formula & case & method & remark & ¹⁷O QCC (C_Q) [MHz] \\
\hline
amorphous InGaZnO4 (cooled at 3 K/ps) & O atom (bonded to 4 In; to 4 In and 1 Zn without the defect; 2.88 Å from the defect) at interstitial H (charge +1; as a hydroxyl; nearest metals Zn at 2.6 Å, Ga at 2.6 Å, Zn at 2.7 Å, In at 2.8 Å and In at 3.2 Å) & HSE06 on r2SCAN geometries & such values missed their lab check; a learned potential made the glass; includes a lasting rearrangement of the glass; the sign means little, as η is near 1 & -1.73 \\